r2SCAN+rVV10 predicts that a surface Hf atom (bonded to 6 O, and to O of the adsorbate; 1.8 Å below the adsorbate-free surface's top heavy atom; one of 2 alike) beside reacted acetic acid (split into C2H3O2 (on Hf) and H (on O)) on hydroxylated monoclinic HfO2(-111) surface (2.3 terminal OH/nm², 2.3 bridging OH/nm²) (surface concentration Γ = 0.76 nm⁻²) (remark: other products may be lower) has a shortest Hf-O bond distance of 2.07 angstrom, a maximum Hf–O bond length of 2.26 angstrom and a hafnium–oxygen bond distance to the adsorbate of 2.20 angstrom.